Computed values

DFT-r2SCAN run on Fe1 Ru1 Sc1 Zr1 (No. 216) finished: reflectance (450 nm) = 48 %, reflectance (550 nm) = 50 %, reflectance (633 nm) = 52 %, reflectance (650 nm) = 52 %
DFT-r2SCAN run on P4 V6 Zr1 (No. 187) finished: reflectance (450 nm) = 52 %, reflectance (550 nm) = 55 %, reflectance (633 nm) = 56 %, reflectance (650 nm) = 55 %
DFT-r2SCAN run on Ge2 Ni3 (No. 63) finished: reflectance (450 nm) = 50 %, reflectance (550 nm) = 53 %, reflectance (633 nm) = 55 %, reflectance (650 nm) = 55 %
DFT-r2SCAN run on Au1 Pd2 Zr2 (No. 63) finished: reflectance (450 nm) = 40 %, reflectance (550 nm) = 41 %, reflectance (633 nm) = 45 %, reflectance (650 nm) = 45 %